{"compound": "VReFeSi", "space_group": "F-43m", "system": "(111) surface, no spin", "method": "r2SCAN", "E_surf [J m-2]": 3.3}
{"compound": "Fe3TiN4", "space_group": "R-3m, #166", "system": "(10-14) surface plane", "method": "r2SCAN", "E_surf [J m-2]": 1.2}
{"compound": "Nb2WC3", "space_group": "P-62m", "system": "(11-21) surface", "method": "r2SCAN", "E_surf [J m-2]": 2.9}
{"compound": "Ca2ThMoO4(PO4)2", "space_group": "I41/amd, #141", "system": "(100) surface plane", "method": "r2SCAN", "E_surf [J m-2]": 0.6}
{"compound": "Y4Si9", "space_group": "P-6, #174", "system": "(0001) surface plane", "method": "r2SCAN+rVV10", "E_surf [J m-2]": 0.8}
{"compound": "NbMoTe3I", "space_group": "C2/m", "system": "(40-1) surface", "method": "r2SCAN+rVV10", "E_surf [J m-2]": 0.2}
{"compound": "PbCd2Br6", "space_group": "R-3m", "system": "(0001) surface", "method": "r2SCAN+rVV10", "E_surf [J m-2]": 0.1}
{"compound": "K3In2AlTe6", "space_group": "I4/mcm, #140", "system": "(110) surface plane", "method": "r2SCAN+rVV10", "E_surf [J m-2]": 0.3}
{"compound": "Hf2ZrTa2FeOs6Ir3Al5", "space_group": "P1, #1", "system": "(3-20) surface plane, no spin", "method": "r2SCAN", "remark": "may be polar", "E_surf [J m-2]": 2.8}
{"compound": "Cs2ZnSe2", "space_group": "I4/mmm, #139", "system": "(114) surface plane", "method": "r2SCAN+rVV10", "remark": "perhaps lowered by a distortion", "E_surf [J m-2]": 0.2}
{"compound": "Pb2PtSn3O12", "space_group": "P2/c, #13", "system": "(11-3) surface plane", "method": "r2SCAN+rVV10", "E_surf [J m-2]": 1.4}
{"compound": "Mo2Se3S", "space_group": "R3m, #160", "system": "(10-17) surface plane", "method": "r2SCAN", "remark": "may be polar", "E_surf [J m-2]": 0.6}